r²SCAN predicts that WTeMo2O12 (Imm2) (remark: doubtful: it includes the strain energy of another functional's geometry) has an energy of mixing from WMoO6 and TeMoO6 in the Imma structure of 1.688 meV/atom.